Calculated properties

Compound & Symmetry & Method & Result \\
\hline
Be8BCl3F16 & Imm2, No. 44 & DFT-r2SCAN & crystallographic density Dx 2.06 g/cm^3; E_compound − E_competing phases 18 meV/atom; cohesive energy 5.09 eV per atom \\
Zr2N2Te & P63/mmc, No. 194 & DFT-HSE06 & crystallographic density Dx 6.81 g/cm^3; E_compound − E_competing phases -58 meV/atom \\
O3-NaScO2 & R-3m & r2SCAN+rVV10 & crystallographic density Dx 3.60 g/cm^3; E_compound − E_competing phases -199 meV/atom; cohesive energy 5.92 eV per atom \\
Ni12O13 & C2/m, No. 12 & r2SCAN+U+rVV10 & crystallographic density Dx 6.57 g/cm^3; E_compound − E_competing phases 69 meV/atom; N(EF) 0.20 per eV per atom \\